| crystal | symmetry | case | theory | result |
|---|---|---|---|---|
| Ni6PtFe | P4/mmm | uniaxial strain ε = +0.75% along [001] | EAM (force field) | strain energy 0.174 meV atom⁻¹; uniaxial stress σ (positive in tension) 0.679 GPa |
| ordered Ta1.5Nb1.5Ge | R32 | uniaxially strained by +1.5% along [0001], zero transverse strain | PBE | density of states within about 0.2 eV of the Fermi energy 1.216 states/eV per atom |